InAlO3(11-20) surface (space group R3c), 5.2 Å film by PBEsol+D3 -> ionization potential (IP) 6.5 eV